DFT results

At the PBEsol level, orthorhombic P₃Ta₂ in Pnma shows a density of 9.741 g/cm³, a mean distance to the nearest neighbour of 2.512 Å, a lattice constant a of 9.567 Å, a lattice constant b of 3.335 Å, a lattice constant c of 9.721 Å and a mean distance from the P site to its first shell of neighbours of 2.547 Å.
According to LDA, trigonal HfO₈Si₃ in P3m1 has a density of 2.774 g/cm³, a mean distance to the nearest neighbour of 1.631 Å, a lattice constant a of 5.412 Å, a lattice constant c of 9.223 Å and a mean distance from the Hf site to its 4 nearest neighbours of 1.891 Å.
According to PBEsol, FeSi-type osmium monosilicide has a density of 13.54 g/cm³, a mean distance to the nearest neighbour of 2.380 Å, a lattice constant a of 4.749 Å and a mean distance from the Os site to its 13 nearest neighbours of 2.718 Å. When it is measured, the density is 13.704 g/cm³ (X-ray) and a = 4.729 Å (cubic FeSi type, 300 K).
According to PBE+D3(BJ), trigonal ordered MoS₀.₂₅Se₁.₇₅ in P3m1 has a density of 6.907 g/cm³, a mean distance to the nearest neighbour of 2.507 Å, a lattice constant a of 3.261 Å, a lattice constant c of 25.29 Å and a mean distance from the Mo site to its 6 nearest neighbours of 2.512 Å.
According to PBE+D3(BJ), monoclinic AuInO₆P₂ in C2 has a density of 5.300 g/cm³, a mean distance to the nearest neighbour of 1.664 Å, a lattice constant a of 5.501 Å, a lattice constant b of 9.245 Å, a lattice constant c of 5.818 Å and a β of the conventional cell of 95.85 °.
According to PBE, orthorhombic Ga₂Mg₃Pt₃ in Pmm2 has a density of 10.10 g/cm³, a mean distance to the nearest neighbour of 2.694 Å, a lattice constant a of 4.669 Å, a lattice constant b of 5.930 Å, a lattice constant c of 4.734 Å and a mean distance from the Mg site to its 12 nearest neighbours of 2.861 Å.
According to PBEsol, cubic CoV₂ in Fm3̄m has a density of 6.450 g/cm³, a mean distance to the nearest neighbour of 2.378 Å, a lattice constant a of 5.492 Å and a mean distance from the V site to its 4 nearest neighbours of 2.378 Å.
At the PBE+D3(BJ) level, HfMoS4 in Pm shows a density of 5.933 g/cm³, a mean distance to the nearest neighbour of 2.444 Å, a lattice constant a of 5.833 Å, a lattice constant b of 3.301 Å, a lattice constant c of 6.156 Å and a β of the conventional cell of 108.0 °.
According to PBEsol, Li2PtGa in F-43m (+1.5% biaxial strain in the (110) plane) has a density of 8.348 g/cm³, a mean distance to the nearest neighbour of 2.595 Å, a shortest distance from Pt to its first shell of neighbours of 2.602 Å, a longest distance from Pt to its first shell of neighbours of 2.640 Å and a strain normal to the (110) plane of -1.120 %.
At the LDA level, orthorhombic MoO₅W in Amm2 shows a density of 6.621 g/cm³, a mean distance to the nearest neighbour of 1.889 Å, a lattice constant a of 3.767 Å, a lattice constant b of 3.716 Å, a lattice constant c of 12.89 Å and a mean distance from the Mo site to its 6 nearest neighbours of 1.953 Å.
At the PBE level, trigonal Au₂Ge₂Se₅ in P3̄m1 shows a density of 7.990 g/cm³, a mean distance to the nearest neighbour of 2.739 Å, a lattice constant a of 3.957 Å, a lattice constant c of 14.32 Å and a mean distance from the Se site to its 6 nearest neighbours of 2.802 Å.
At the PBEsol level, rhombohedral HfMg₂O₆Sn in R3 shows a density of 6.431 g/cm³, a mean distance to the nearest neighbour of 2.040 Å, a lattice constant a of 5.286 Å, a lattice constant c of 14.14 Å and a mean distance from the Hf site to its 6 nearest neighbours of 2.101 Å.
According to PBE, cubic elemental tin (Sn) in Pm3̄m has a density of 6.691 g/cm³, a mean distance to the nearest neighbour of 3.088 Å, a lattice constant a of 3.088 Å and a mean distance from the Sn site to its 3 nearest neighbours of 3.088 Å. As measured, Sn (white tin (β, body-centred tetragonal), I41/amd) has a density of 7.3 g/cm³.
According to PBE, murdochite-type MnNi₆O₈ (-0.5% [110] uniaxial strain) (remark: not the ground state) has a density of 6.019 g/cm³, a mean distance to the nearest neighbour of 2.011 Å, a shortest distance from Ni to its first shell of neighbours of 2.094 Å, a longest distance from Ni to its first shell of neighbours of 2.111 Å and a mean transverse strain of 0.171 %.
According to PBE, rhombohedral Br₆CaPd in R3̄ has a density of 4.333 g/cm³, a mean distance to the nearest neighbour of 2.577 Å, a lattice constant a of 6.695 Å, a lattice constant c of 18.54 Å and a mean distance from the Br site to its first shell of neighbours of 2.521 Å.
At the r2SCAN+D3(BJ) level, cubic hafnium(IV) bromide (HfBr₄) in P4̄3m shows a density of 4.448 g/cm³, a mean distance to the nearest neighbour of 2.443 Å, a lattice constant a of 5.708 Å and a mean distance from the Hf site to its 4 nearest neighbours of 2.443 Å. When HfBr4 (cubic, Pa-3) is measured, the density is 4.9 g/cm³ (298 K).
At the PBE level, hexagonal silver nickel oxide (AgNiO₂) in P6₃/mmc shows a density of 7.045 g/cm³, a mean distance to the nearest neighbour of 2.002 Å, a lattice constant a of 2.962 Å, a lattice constant c of 24.63 Å and a mean distance from the Ni site to its 6 nearest neighbours of 1.966 Å.
According to PBE, monoclinic GePbSn₂ in Pm has a density of 6.180 g/cm³, a mean distance to the nearest neighbour of 2.762 Å, a lattice constant a of 8.011 Å, a lattice constant b of 4.587 Å, a lattice constant c of 11.35 Å and a β of the conventional cell of 90.31 °.
According to rev-vdW-DF2, trigonal NbS₃TeW in P3m1 has a density of 6.861 g/cm³, a mean distance to the nearest neighbour of 2.503 Å, a lattice constant a of 3.341 Å, a lattice constant c of 12.53 Å and a mean distance from the Nb site to its 6 nearest neighbours of 2.480 Å.
At the PBEsol level, fluorite-type CoSi2 in Fm-3m (-1.5% biaxial strain in the (001) plane) shows a density of 5.117 g/cm³, a mean distance to the nearest neighbour of 2.298 Å, a shortest distance from Co to its first shell of neighbours of 2.298 Å, a longest distance from Co to its first shell of neighbours of 2.298 Å and a strain normal to the (001) plane of 1.919 %. As measured, unstrained CoSi2 (CaF2 type, Fm-3m) has a density of 4.92 g/cm³.
According to PBE, rhombohedral HgN₂Zr in R3̄m has a density of 9.627 g/cm³, a mean distance to the nearest neighbour of 2.325 Å, a lattice constant a of 3.384 Å, a lattice constant c of 16.69 Å and a mean distance from the Hg site to its 6 nearest neighbours of 2.581 Å.
At the PBE level, cubic ordered Mg₀.₅Cd₀.₅Al₂O₄ in F4̄3m ((001) biaxial strain, ε = -3%) shows a density of 4.383 g/cm³, a mean distance to the nearest neighbour of 1.930 Å, a shortest distance from Cd to its first shell of neighbours of 2.080 Å, a longest distance from Cd to its first shell of neighbours of 2.080 Å and a strain normal to the (001) plane of 3.709 %.
At the PBE level, orthorhombic ordered Cs₀.₅Li₀.₅TaO₃ in Amm2 shows a density of 7.256 g/cm³, a mean distance to the nearest neighbour of 2.016 Å, a lattice constant a of 7.982 Å, a lattice constant b of 5.783 Å, a lattice constant c of 5.927 Å and a mean distance from the Cs site to its 7 nearest neighbours of 2.913 Å.
According to PBE+D3(BJ), monoclinic PtTe₄V in C2/m has a density of 8.529 g/cm³, a mean distance to the nearest neighbour of 2.694 Å, a lattice constant a of 13.05 Å, a lattice constant b of 3.809 Å, a lattice constant c of 6.864 Å and a β of the conventional cell of 120.3 °.